[r²SCAN+rVV10] amorphous Si0.56Al0.17Ge0.16Zr0.11O1.915 (remark: a learned potential made the glass): density = 3.03 g/cm3